| crystal | symmetry | system | theory | remark | result | observed |
|---|---|---|---|---|---|---|
| PdTa$_{2}$S$_{3}$Se$_{3}$ | - | 2D sheet, uniaxially strained in-plane by +1.2%, normal to a shortest lattice vector | MACE-MPA-0 (machine-learned potential) | - | E$_{strained}$ − E$_{unstrained}$ 1.336 meV per atom; 2D uniaxial stress σ (positive in tension) 1.022 N/m | - |
| cubic TiNbCo$_{4}$ | F$\bar{4}$3m | - | DFT (PBE) | doubtful: it includes the strain energy of another functional's geometry | E$_{form}$ -0.2 eV atom⁻¹ | - |
| monoclinic GeSi$_{3}$C$_{3}$Sn | Cm | ε = +3% along [100], all other strain components zero | DFT (PBEsol) | - | average nearest-neighbour interatomic distance 2.012 Å; shortest Si–neighbor distance in the first coordination shell 1.923 Å; largest Si–ligand distance in the first coordination shell 2.035 Å | - |
| Ba2ZrTiO6 | P4/mmm | -1.5% biaxial strain in the (110) plane, other dimensions held | DFT (PBE) | - | CBM effective mass 0.62 mₑ | - |
| trigonal HfWN$_{2}$ | P3m1 | - | DFT (PBEsol) | doubtful | E$_{form}$ -0.8 eV atom⁻¹ | - |
| TaSbO5 | Pm | - | DFT (PBEsol) | - | mean atomic volume 14 Å³ per atom | - |
| NbWCr2N2 | P4mm | - | DFT (PBE) | - | Drude ħω_p (rms average over x, y and z) 4.698 eV; free-carrier plasma energy in the ab plane 5.536 eV; Drude ħω_p (c-axis component) 2.218 eV; bulk resistivity × MFP, directional mean 12.94 10⁻¹⁶ Ω m²; (ρλ)_ab 9.533 10⁻¹⁶ Ω m²; ρλ along the c-axis 45.46 10⁻¹⁶ Ω m² | - |
| L10 NiCo | P4/mmm | - | DFT (PBEsol) | - | D(E) averaged from about 0.2 eV below to about 0.2 eV above E$_{F}$ 1.108 states/eV per atom; average electron speed at the Fermi level 3.353 10⁵ m/s; spin polarization around the Fermi energy -73.33 %; maximum spin magnetic moment on a single atom 1.651 μ_B | NiCo (Fm-3m): ordered moment = 1.8 μB (for Co, neutron diffraction) |
| orthorhombic MnFeNi$_{6}$ | Cmmm | under biaxial strain of +3% in the (001) plane | r²SCAN+rVV10 | - | D(E) averaged from about 0.4 eV below to about 0.4 eV above E$_{F}$ 0.512 states/eV per atom; spin polarization around the Fermi energy -41.09 %; maximum spin magnetic moment on a single atom 3.541 μ_B | - |
| monoclinic ordered W$_{0.5}$Mo$_{0.5}$S$_{1.75}$Se$_{0.25}$ | Pm | -2.4% equibiaxial strain in (001), other strain components zero | GFN1-xTB (tight binding) | doubtful: it relaxed to a cell whose proportions differ from the given one's by over 8% | CBM effective mass 0.95 mₑ | - |
| monoclinic ordered Sn$_{0.25}$Ge$_{0.375}$Si$_{0.375}$ | Pm | under biaxial strain of -1.2% in the (001) plane | GFN1-xTB (tight binding) | - | mean atomic volume 25 Å³ per atom | - |
| hexagonal MgCd$_{2}$Te$_{3}$ | P6$_{3}$mc | - | DFT (PBEsol) | - | mean atomic volume 34 Å³ per atom | - |
| trigonal ordered MoS$_{0.25}$Se$_{1.75}$ | P3m1 | under biaxial strain of -1.6% in the (0001) plane | PBE+D3(BJ) | - | CBM effective mass 0.52 mₑ | - |
| rhombohedral ordered Sn$_{0.5}$Ge$_{0.5}$Te | R$\bar{3}$m | - | r2SCAN meta-GGA | - | mean atomic volume 29 Å³ per atom | - |
| tetragonal NiAg | P4/mmm | - | r2SCAN meta-GGA | - | average electron speed at the Fermi level 3.353 10⁵ m/s; maximum spin magnetic moment on a single atom 0.467 μ_B | - |
| tetragonal Pb$_{3}$CdTe$_{4}$ | P4/mmm | - | r2SCAN meta-GGA | - | calculated density 7.752 g cm⁻³; average nearest-neighbour interatomic distance 3.119 Å | - |